Computed values

According to r2SCAN, Cuᵢ migration in Ta₄N₃ (space group I4/mmm) (alloy with an ordered atomic arrangement) has a Bader charge of Cu (in the lowest state) of -1.25 e, a magnetic moment of Cu (in the lowest state) of 0.0 μB, a relaxation volume (in the lowest state) of 11.3 Å³ and a shortest Cu-Ta distance (in the lowest state) of 2.30 Å. According to HSE06, a defect pair of an oxygen-site vacancy and hydrogen at an interstitial site in α-quartz GeO₂ (space group P3₁21) (defect charge 0, electron spin 1/2, point symmetry ~C1) (remark: this charge is never the stable one) has a net spin on all the Ge atoms of 0.61 electrons, a net spin on all the H atoms of 0.00 electrons and a net spin on all the O atoms of 0.39 electrons. According to r²SCAN ΔSCF, an oxygen-site vacancy in rutile SnO₂ (space group P4₂/mnm) (charge 0, atom: Sn with 5 O at 2.06 to 2.07 Å, 2.0 Å from the defect) (remark: such values missed their lab check, which had only other elements) has an initial-state part of the Sn 3d shift (relative to the perfect crystal) of 0.33 eV. According to r²SCAN on r²SCAN+rVV10 geometries, a Zr atom (in Cl3H2HfO3Zr; bonded to 2 O and 3 Cl) of the adsorbed product of the step Hf-O-H* + ZrCl4 → Hf-O-ZrCl3* + HCl (earlier: HfCl4 binds at O-H and loses Cl as HCl, then H2O replaces the grafted group's Cl with OH, releasing HCl (three times)) on α-cristobalite SiO₂(101) slab with single (Q3) silanols at a coverage of 4.9 nm⁻² (θ = 0.61 nm⁻²) (remark: the product may have lower forms) has a Bader charge of Zr (ground state) of 2.46 e, a Bader charge of Zr (with the core hole, counting its charge) of 2.43 e and an adsorbate's gain of Bader electrons with the core hole (which overstates the charge transfer) of 0.11. At the RPBE//rev-vdW-DF2 level, SiClF on Si/Ti-terminated Ti₅Si₃(0001) (remark: the same calculation in rev-vdW-DF2 missed its lab check; the program warned about an electronic state) shows a formation energy (against HF(g), SiH4(g), HCl(g) and H2(g)) of -2.74 eV. According to RPBE at r²SCAN's lattice, a defect pair of nitrogen at an interstitial site and nitrogen at an interstitial site in baddeleyite-type HfO₂ (charge +2, at a 3-fold site of O, C1 symmetry, local vibrational mode: the 2nd highest of 4) (remark: its lab check passed, but had no case like this) has a harmonic wavenumber of 1195 cm-1. According to PBE0-D3(BJ)//ωB97X-D3(BJ), the gas-phase dissociative ionization e⁻ + Rh(EtCp)(CO) → Rh(EtCp) + CO⁺ + 2 e⁻ (remark: not checked against measurements; a ground state's spin is unsure) has a thermochemical threshold energy at 0 K of 16.10 eV. According to PBEsol, the Σ11 (110)/(-7 -7 12)[1-10] asymmetric tilt grain boundary in bcc W (remark: not checked against measurements) has a work of separation of 4.76 J/m². At the optB88-vdW//rev-vdW-DF2 level, the reaction Ru(cyclo[C(CH(CH2)(CH3))CHCHC(CH3)CHCH])* → Ru* + cyclo[C(CH(CH2)(CH3))CHCHC(CH3)CHCH]* on Ru(10-15) (remark: this method puts whole depositions too far uphill) shows a reaction energy (each species adsorbed separately) of 0.18 eV. According to LAK, Cl in place of O in the a-Al₂O₃ stack between Mo(110) electrodes, with an added 6.2 O/nm² (1.5 Å from the terminating plane of the electrode at interface 1, local bonding 1 Al + 3 Mo, density per area 8.9×10¹³ cm⁻²) (remark: one site in one model) has a number of Bader electrons that the electrode gains from the defect of 0.46 and a Bader charge of the Cl atom of -0.75 e. According to r2SCAN, a Ga atom (with a share of the trapped electrons; neighbours O at 1.82, 1.88 and 1.90 Å; nearest metal Zn at 2.59 Å; 1.62 Å from the defect) at an O vacancy (charge 0; the missing O was bonded to 2 Ga and 1 Zn; nearest metals Zn at 1.3 Å, Ga at 1.6 Å, Ga at 1.7 Å, Ga at 3.5 Å and In at 3.8 Å) in low-density amorphous InGaZnO₄ (4.75 g/cm³) (remark: such values missed their lab check; a learned potential made the glass) has a quadrupole coupling C_Q of ⁷¹Ga of -11.6 MHz and a field-gradient asymmetry η of 0.50. At the rev-vdW-DF2 level, subsurface interstitial O under the Rh(111) surface (1.8 O atoms/nm², most stable site up to 2.15 Å deep) shows a largest displacement of a host atom of 0.71 Å and a strain energy of the host lattice of 1.60 eV.